DFT results

monoclinic TlIn$_{2}$NpCl$_{6}$ (C2/m) | r²SCAN+U | magnitude of m$_{s}$(Np) with SOC 3.56 Bohr magnetons | total spin magnetization with SOC 3.88 μB per formula unit